DFT results

HSE06 hybrid DFT run on 2H-aluminum nitride, nitrogen-site sulfur next to aluminum-site titanium (SN–TiAl), most stable configuration of each charge state (remark: not checked against measurements) finished: Fermi level above E_V at which the stable charge state changes between +1 and 0, for a hydrostatic volume change of -1.5% = 4.040 eV, Fermi level above E_V at which the stable charge state changes between +1 and 0, for a hydrostatic volume change of +1.5% = 3.984 eV, (+1/0) charge transition level above the VBM at -2% biaxial strain in the (001) plane = 4.183 eV, (+1/0) charge transition level above the VBM at +2% biaxial strain in the (001) plane = 3.813 eV, thermodynamic transition level (+1/0) relative to the valence band maximum, uniaxial stress along [100] giving -1% strain, energetically preferred orientation = 4.060 eV, thermodynamic transition level (+1/0) relative to the valence band maximum, uniaxial stress along [100] giving +1% strain, energetically preferred orientation = 3.986 eV
HSE06 hybrid DFT run on monoclinic hafnium dioxide, hafnium-site tantalum next to a hydrogen interstitial defect (Ta_Hf–H_i), most stable configuration of each charge state (remark: the pair may not be bound; not checked against measurements) finished: Fermi level above E_V at which the stable charge state changes between +2 and 0, for a hydrostatic volume change of -1.5% = 3.676 eV, Fermi level above E_V at which the stable charge state changes between +2 and 0, for a hydrostatic volume change of +1.5% = 3.668 eV, (+2/0) charge transition level above the VBM at -2% biaxial strain in the (001) plane = 3.782 eV, (+2/0) charge transition level above the VBM at +2% biaxial strain in the (001) plane = 3.606 eV, Fermi level above E_V at which the stable charge state changes between +2 and 0, at -1% strain under uniaxial stress along [100] = 3.698 eV, Fermi level above E_V at which the stable charge state changes between +2 and 0, at +1% strain under uniaxial stress along [100] = 3.626 eV
HSE06 hybrid DFT run on 4H-silicon carbide, silicon-site arsenic next to carbon-site sulfur (AsSi–SC), most stable configuration of each charge state (remark: the pair may not be bound; not checked against measurements) finished: Fermi level above E_V at which the stable charge state changes between +2 and +1, for a hydrostatic volume change of -1.5% = 1.450 eV, Fermi level above E_V at which the stable charge state changes between +2 and +1, for a hydrostatic volume change of +1.5% = 1.395 eV, (+2/+1) charge transition level above the VBM at -2% biaxial strain in the (001) plane = 1.342 eV, (+2/+1) charge transition level above the VBM at +2% biaxial strain in the (001) plane = 1.312 eV, thermodynamic transition level (+2/+1) relative to the valence band maximum, uniaxial stress along [100] giving -1% strain, energetically preferred orientation = 1.356 eV, thermodynamic transition level (+2/+1) relative to the valence band maximum, uniaxial stress along [100] giving +1% strain, energetically preferred orientation = 1.383 eV
HSE06 hybrid DFT run on β-silicon nitride, silicon-site carbon next to silicon-site hafnium (CSi–HfSi), most stable configuration of each charge state (remark: the supercell may bias an open shell's anisotropy; not checked against measurements) finished: Fermi level above E_V at which the stable charge state changes between 0 and -1, for a hydrostatic volume change of -1.5% = 3.535 eV, Fermi level above E_V at which the stable charge state changes between 0 and -1, for a hydrostatic volume change of +1.5% = 3.475 eV, (0/-1) charge transition level above the VBM at -2% biaxial strain in the (001) plane = 3.546 eV, (0/-1) charge transition level above the VBM at +2% biaxial strain in the (001) plane = 3.473 eV, thermodynamic transition level (0/-1) relative to the valence band maximum, uniaxial stress along [100] giving -1% strain, energetically preferred orientation = 3.484 eV, thermodynamic transition level (0/-1) relative to the valence band maximum, uniaxial stress along [100] giving +1% strain, energetically preferred orientation = 3.459 eV
HSE06 hybrid DFT run on beta-gallia, gallium-site lithium next to gallium-site tin (LiGa–SnGa), most stable configuration of each charge state (remark: the supercell may bias an open shell's anisotropy; not checked against measurements) finished: Fermi level above E_V at which the stable charge state changes between 0 and -1, for a hydrostatic volume change of -1.5% = 1.181 eV, Fermi level above E_V at which the stable charge state changes between 0 and -1, for a hydrostatic volume change of +1.5% = 1.185 eV, (0/-1) charge transition level above the VBM at -2% biaxial strain in the (001) plane = 1.159 eV, (0/-1) charge transition level above the VBM at +2% biaxial strain in the (001) plane = 1.091 eV, Fermi level above E_V at which the stable charge state changes between 0 and -1, at -1% strain under uniaxial stress along [100] = 1.178 eV, Fermi level above E_V at which the stable charge state changes between 0 and -1, at +1% strain under uniaxial stress along [100] = 1.185 eV
HSE06 hybrid DFT run on c-silicon, substitutional platinum atom next to a fluorine interstitial defect (Pt_Si–F_i), most stable configuration of each charge state (remark: a charge isn't stable at this strain) finished: Fermi level above E_V at which the stable charge state changes between +1 and 0, for a hydrostatic volume change of -1.5% = 0.728 eV, (+1/0) transition level above the valence band maximum under -2% biaxial (001) in-plane strain, for the lowest-energy orientation = 0.494 eV, thermodynamic transition level (+1/0) relative to the valence band maximum, uniaxial stress along [110] giving -1% strain, energetically preferred orientation = 0.639 eV
HSE06 hybrid DFT run on α-quartz germanium oxide in P3_121, No. 152, germanium-site magnesium (MgGe), most stable configuration of each charge state (remark: the supercell may bias an open shell's anisotropy; not checked against measurements) finished: Fermi level above E_V at which the stable charge state changes between -1 and -2, for a hydrostatic volume change of -1.5% = 2.828 eV, Fermi level above E_V at which the stable charge state changes between -1 and -2, for a hydrostatic volume change of +1.5% = 2.830 eV, (-1/-2) charge transition level above the VBM at -2% biaxial strain in the (001) plane = 2.779 eV, (-1/-2) charge transition level above the VBM at +2% biaxial strain in the (001) plane = 2.837 eV, thermodynamic transition level (-1/-2) relative to the valence band maximum, uniaxial stress along [100] giving -1% strain, energetically preferred orientation = 2.834 eV, thermodynamic transition level (-1/-2) relative to the valence band maximum, uniaxial stress along [100] giving +1% strain, energetically preferred orientation = 2.835 eV
HSE06 hybrid DFT run on cubic yttrium(III) oxide in Ia-3, No. 206, yttrium-site hafnium next to oxygen-site nitrogen (HfY–NO), most stable configuration of each charge state (remark: the supercell may bias an open shell's anisotropy; its two charges lie on unlike sites or axes; not checked against measurements) finished: Fermi level above E_V at which the stable charge state changes between +1 and 0, for a hydrostatic volume change of -1.5% = 2.039 eV, Fermi level above E_V at which the stable charge state changes between +1 and 0, for a hydrostatic volume change of +1.5% = 2.057 eV, (+1/0) transition level above the valence band maximum under -2% biaxial (001) in-plane strain, for the lowest-energy orientation = 2.022 eV, (+1/0) transition level above the valence band maximum under +2% biaxial (001) in-plane strain, for the lowest-energy orientation = 1.995 eV, thermodynamic transition level (+1/0) relative to the valence band maximum, uniaxial stress along [110] giving -1% strain, energetically preferred orientation = 2.040 eV, thermodynamic transition level (+1/0) relative to the valence band maximum, uniaxial stress along [110] giving +1% strain, energetically preferred orientation = 2.035 eV